Within N12, CoGeSi [F-43m] is found to have a calculated band gap of 0.00 eV.

Within PBEsol, MgCdZnS3 [R3m] (uniaxially strained by +2% along [11-20]) is found to have a volume of 22.2 Å³ per atom.

Within HSE06, Sc5Y3N8 [R-3m] is found to have a calculated smallest direct gap of 1.736 eV and a hole mass (harmonic mean over directions) of 0.374 m_e.

HgPAs [R3m] was studied in PET-OMat-S (machine-learned potential) (remark: doubtful: it relaxed to a cell whose proportions differ from the given one's by over 8%), where its elastic constant C44 equals 1.80 GPa and its Poisson's ratio (Hill average) equals 0.231.